Computed values

| Compound | Space group | Functional | Remark | Result | measured |
|---|---|---|---|---|---|
| TiCoSi | P-62m, #189 | DFT (r2SCAN) | - | maximum local magnetic moment 0.92 μ_B; magnetisation μ0M 0.00 T; magnitude of the spin polarization at the Fermi level 0.00 %; energy of the lowest non-ferromagnetic order relative to the ferromagnetic state -30 meV per magnetic atom | - |
| barium superoxide | P-1, #2 | hybrid DFT (HSE06) | - | maximum local magnetic moment 0.34 μ_B; magnetisation μ0M 0.00 T; energy of the lowest non-ferromagnetic order relative to the ferromagnetic state -2 meV per magnetic atom | - |
| YFe4P2 | P4_2/mnm, #136 | DFT (r2SCAN) | - | maximum local magnetic moment 2.70 μ_B; magnetisation μ0M 1.24 T; magnitude of the spin polarization at the Fermi level 67 %; energy of the lowest non-ferromagnetic order relative to the ferromagnetic state 45 meV per magnetic atom | - |
| Ru11ReO48 | P1, #1 | r²SCAN+rVV10 | the magnetic order is undecided | maximum local magnetic moment 0.63 μ_B; magnetisation μ0M 0.01 T; energy of the lowest non-ferromagnetic order relative to the ferromagnetic state 0.0 meV per magnetic atom | - |
| LaUO4 | Fddd, #70 | DFT (r2SCAN) | the magnetic order is undecided | maximum local magnetic moment 0.89 μ_B; magnetisation μ0M 0.14 T; energy of the lowest non-ferromagnetic order relative to the ferromagnetic state 0.0 meV per magnetic atom | - |
| Ce3B2N4 | Immm | DFT (r2SCAN) | the magnetic order is undecided | maximum local magnetic moment 0.83 μ_B; magnetisation μ0M 0.21 T; magnitude of the spin polarization at the Fermi level 67 %; energy of the lowest non-ferromagnetic order relative to the ferromagnetic state 2 meV per magnetic atom | - |
| NpRu2Zn | P4/mmm, #123 | DFT (r2SCAN) | - | maximum local magnetic moment 2.68 μ_B; magnetisation μ0M 0.32 T; magnitude of the spin polarization at the Fermi level 69 %; energy of the lowest non-ferromagnetic order relative to the ferromagnetic state 78 meV per magnetic atom | - |
| BiCoO3 | Pnma | r²SCAN+U | - | maximum local magnetic moment 2.90 μ_B; magnetisation μ0M 0.00 T; energy of the lowest non-ferromagnetic order relative to the ferromagnetic state -40 meV per magnetic atom | BiCoO3 (tetragonal, P4mm): ordered moment = 2.93 μB (for Co, 300 K) |
| WHg7As16 | P1, #1 | DFT (r2SCAN) | the magnetic order is undecided | maximum local magnetic moment 0.65 μ_B; magnetisation μ0M 0.02 T; magnitude of the spin polarization at the Fermi level 23 %; energy of the lowest non-ferromagnetic order relative to the ferromagnetic state 1 meV per magnetic atom | - |
| Sc4CS2 | R-3m, #166 | DFT (r2SCAN) | - | maximum local magnetic moment 0.33 μ_B; magnetisation μ0M 0.13 T; magnitude of the spin polarization at the Fermi level 21 %; energy of the lowest non-ferromagnetic order relative to the ferromagnetic state 7 meV per magnetic atom | - |
| Magnéli phase tetravanadium heptoxide | - | r²SCAN+U | - | maximum local magnetic moment 1.43 μ_B; magnetisation μ0M 0.63 T; energy of the lowest non-ferromagnetic order relative to the ferromagnetic state 7 meV per magnetic atom | - |
| CaFe2I8 | P-3m1, #164 | DFT (r2SCAN) | - | maximum local magnetic moment 3.67 μ_B; magnetisation μ0M 0.00 T; energy of the lowest non-ferromagnetic order relative to the ferromagnetic state -24 meV per magnetic atom | - |